[r²SCAN+rVV10] Sc2GeF8 [#9]: G = 23 GPa, tensile modulus = 55 GPa
[DFT (r2SCAN)] Bi4La2Ca3 [#164]: net magnetization = 0.00 μB per atom
[r²SCAN+rVV10] VTc3O8Cl4 [Pm]: ΔEf = -1.54 eV atom⁻¹
[hybrid DFT (HSE06)] LaLiS2 [#119]: net magnetization = 0.00 μB per atom
[DFT (r2SCAN)] TlPd [#194]: atomic volume = 21.6 Å3/atom
[r²SCAN+rVV10] Ho4O4(BO3)Cl [P21/c]: atomic volume = 13.6 Å3/atom
[G0W0@r²SCAN] OsAsTe [#14], start: r²SCAN: minimum over k of Ec(k) − Ev(k) in r2SCAN-based G0W0 = 1.84 eV, lowest direct bandgap relative to the fundamental bandgap (one-shot GW from r2SCAN) = 0.18 eV
[r²SCAN+rVV10] Bi2Pd2Ba [#129]: net magnetization = 0.00 μB per atom
[DFT (PBE)] VO2 [#14]: site magnetic moment (max.) = 0.83 μB, magnetization = 0.42 T, magnitude of the spin polarization at the Fermi level = 100 %, E(lowest non-FM order) − E(FM) = 22 meV per magnetic atom
[DFT (r2SCAN)] AlB12C2 [Cm]: ΔEf = -0.11 eV atom⁻¹
[evGW0] VCa2N3 [#15]: theoretical band gap = 3.19 eV
[hybrid DFT (HSE06)] Ba2PdTiO6 [Fm-3m]: theoretical band gap = 2.09 eV
[r²SCAN+rVV10] SnI2F2 [#64], gap: HSE06, wavelength: 589, thickness: 500: theoretical Kane energy EP of the lowest direct interband transition = 0.65 eV
[DFT (r2SCAN)] BaLi2F4 [#40]: volumetric mass density = 4.61 g/cm^3, energy of cohesion = 4.78 eV atom⁻¹
[r²SCAN+rVV10] U2CsSe6 [#71]: atomic volume = 29.5 Å3/atom
[r²SCAN+U] PdVAsO6 [P312]: theoretical Eg (direct) = 1.00 eV
[DFT (PBE)] K3BP2 [#136]: theoretical band gap = 1.66 eV
[DFT (r2SCAN)] Na2CsSb [#225]: atomic volume = 32.8 Å3/atom
[HSEsol] B2 SnTe: net magnetization = 0.00 μB per atom
[hybrid DFT (HSE06)] SnSr3Se4 [#36]: theoretical Eg (direct) = 1.24 eV
[DFT (PBE)] AgICl8 [#15]: volumetric mass density = 2.28 g/cm^3, formation energy with respect to competing phases = 1 meV per atom, energy of cohesion = 1.74 eV atom⁻¹
[DFT (PBE)] NaH [#225]: bulk modulus = 23 GPa [expt.: bulk modulus 19 GPa (NaCl)]
[r²SCAN+U fit to orders, mean field] RbCoF4 [Cmcm], transition: Néel: mean-field Néel temperature T_N from energy mapping = 476 K
[DFT (r2SCAN)] LiF [#160]: electronic contribution to the dielectric constant from r2SCAN = 1.99 [expt.: LiF (Fm-3m): electronic permittivity 1.92 (square of refractive index)]